Calculated properties

Q: What does r²SCAN+rVV10 give for Hf(OiPr)4 adsorbed on amorphous Si3N4 with 4.3 NH2 and 4.3 NH per nm² (not dissociated, surface concentration 0.43E14 cm-2) (remark: not checked against measurements; partly dissociated, with a bond stretched by over 18%; one small patch, and a learned potential made the glass; counts from the monomer, though the vapour can be largely dimers; the surface is metastable, as it has a lower form; a bond of the surface opens)?
A: The electronic adsorption energy ΔE_ads, exothermic negative is -1.99 eV.

Task: estimate the HSE06 result for a Si atom (bonded to 1 H at 1.49 Å and 3 Si at 2.35 to 2.36 Å; 1.6 Å into the Si from the interface) in a stack of structural model 2 of SiO2 on (111)-oriented Si (remark: one small model of the interface).
Answer: net charge on Si from ground-state IAO population analysis 0.11 e

Q: What does HSE06-D3(BJ)//r²SCAN+rVV10 give for the reaction Pd* + PMe3(g) → Pd(PMe3)* at a top Pd atom (originally bonded to 4 Cl) on α-PdCl2 (110) surface (surface unit cell of 1.55 nm²) (remark: not checked against measurements)?
A: The energy of reaction for ligand uptake is -1.46 eV.

Q: What does r²SCAN+rVV10//rev-vdW-DF2 give for N(CH3)2* → CH3NCH2* + H* on the Al-terminated Al3Ti(110) surface (remark: not checked against measurements)?
A: The ΔE_r (each adsorbed species calculated separately) is 0.94 eV.

Task: estimate the HSE06 on r²SCAN+rVV10 geometries result for non-polar orthorhombic (Pbcn) HfO2 with Si on 6.25% of the cation sites, with the dopants filling adjacent cation planes in turn, normal to the polar phase's b axis (unstrained Hf30Si2O64 supercell) (remark: not checked against measurements).
Answer: energy relative to the polar orthorhombic Pca2_1 phase -17.9 meV per formula unit

Q: What does transition-state theory with Eckart tunneling on PBE0-D3(BJ)//ωB97X-D3(BJ) give for the gas-phase silylation Ru(CH3)Cp(CO)2 + SiH4 → Ru(SiH3)Cp(CO)2 + CH4 (remark: not checked against measurements; part of the path wasn't followed, so the barrier may be higher)?
A: The log10 of the bimolecular rate constant in cm³/(molecule·s) at 100 °C (high-pressure limit) is -32.7, the log10 of the bimolecular rate constant in cm³/(molecule·s) at 200 °C (high-pressure limit) is -28.5, the log10 of the bimolecular rate constant in cm³/(molecule·s) at 300 °C (high-pressure limit) is -25.7 and the log10 of the bimolecular rate constant in cm³/(molecule·s) at 400 °C (high-pressure limit) is -23.7.

Q: What does HSE06 give for V_{Ga} in α-GaN (μ_tot(q = +1) = 0 μB, μ_tot(q = 0) = 1 μB, q = 0 in a metastable atomic configuration) (remark: the spin is unsure; may be a broken-symmetry spin state; from an extrapolated curve; such barriers missed their lab check, and real ones can be far lower)?
A: The classical h⁺ capture barrier (CCD curve crossing, q_initial = 0) is 0.01 eV.

Q: What does PBEsol give for monoclinic (P21/c) Hf0.5Zr0.5O2 (clamped to the polar phase's (111) plane at +3% biaxial strain, in its own lowest orientation, one quasi-random Hf16Zr16O64 cell) (remark: not checked against measurements)?
A: The energy difference from the polar Pca2_1 film, E − E_film(Pca2_1) is -57.7 meV per formula unit.

Task: estimate the HISS result for Hg_{Hf} in monoclinic HfO2 (μ_tot(q = -3) = 1 μB, μ_tot(q = -4) = 0 μB, q = -4 in a metastable atomic configuration) (remark: one charge is never the lowest (negative U); one vibration describes it poorly; the host also self-traps holes; such values missed their lab check).
Answer: luminescence band width at 0 K for capture of a hole by the defect with charge -4 0.45 eV

Q: What does HSE06 on r²SCAN geometries give for a Ga atom (bonded to 4 O; 3.81 Å from the defect) at interstitial H (charge -1; as a hydroxyl; nearest metals Ga at 2.4 Å, In at 2.7 Å, In at 2.7 Å, In at 2.8 Å and In at 2.8 Å) in amorphous In-Ga-Zn oxide (In:Ga:Zn = 2:1:1) (remark: such values missed their lab check; a learned potential made the glass; metals trap two of the electrons, and in HSE06 such forms are almost never as stable as charge +1)?
A: The ⁷¹Ga quadrupole coupling constant (C_Q) is -21.7 MHz.

Task: estimate the ωB97M-V/SMD//B3LYP-D4 with no outer waters result for [Mn(NH3)5(H2O)]2+ in water (octahedral structure, 2S + 1 = 6).
Answer: E(HOMO) -8.390 eV, E(LUMO) (may correspond to a diffuse state) 0.570 eV, implicit-solvent free energy of solvation -776.2 kJ mol⁻¹ and electric dipole moment μ (centre-of-mass origin) 1.90 D

Q: What does a collision-limit estimate on PBE0-D3(BJ) give for the gas-phase reaction Si(NiPr2)(OMe)3 → Si(OMe)3 + NiPr2 (remark: not checked against measurements)?
A: The log10 of an upper bound on the high-pressure rate constant in s⁻¹ at 200 °C is -23.4, the log10 of an upper bound on the high-pressure rate constant in s⁻¹ at 300 °C is -15.7 and the log10 of an upper bound on the high-pressure rate constant in s⁻¹ at 400 °C is -10.3.

Q: What does r²SCAN-D4//ωB97X-D3(BJ) give for the gas-phase oxidative addition Ru(CH3)Cp(CO) + NH3 → RuH(CH3)(NH2)Cp(CO) (remark: the same calculation in ωB97M-V missed its lab check on transition metals' reaction enthalpies; a species has a lower, rearranged form)?
A: The reaction enthalpy ΔH_r (298 K) is -6.5 kJ mol⁻¹.

Task: estimate the rev-vdW-DF2 result for surface-bound atomic phosphorus on tungsten (110) (1.8 P atoms per nm², energetically preferred site) (remark: this method missed its lab check on pure metals).
Answer: energy change on dissociating gaseous PH3 into one P adatom and 3/2 H2(g) (negative if energy is released) -2.65 eV

Task: estimate the HSE06 on r²SCAN geometries result for an O atom (bonded to 1 In and 2 Ga; 3.60 Å from the defect) at an O vacancy (charge +2; the missing O was bonded to 3 In and 1 Ga; nearest metals Ga at 2.1 Å, In at 2.5 Å, In at 2.5 Å, In at 2.7 Å and In at 3.3 Å) in amorphous oxide with a metal composition of In:Ga:Zn = 3:1:1 (remark: such values missed their lab check; a learned potential made the glass).
Answer: ¹⁷O quadrupolar coupling constant C_Q 5.11 MHz

Task: estimate the r²SCAN molecular dynamics result for one impact of a neutral 25 eV Ar atom on Si(100)-(2×1), with one F on each dimer atom (incident along the normal, aimed at a point 0.1 Å from the middle of the widest gap between the top atoms, on a line that passes 1.89 Å from Si 1.2 Å below the top and 0.15 Å from Si 2.5 Å below the top, slab at 0 K, depths below the host's highest atom, negative above it) (remark: one trajectory, not a mean).
Answer: PE gain (t = 1.2 fs) -0.03 eV, PE gain (t = 7.1 fs) 0.01 eV, PE gain (t = 13 fs) 0.10 eV, PE gain (t = 18.9 fs) 0.22 eV, PE gain (t = 24.9 fs) 0.74 eV and PE gain (t = 31 fs) 2.91 eV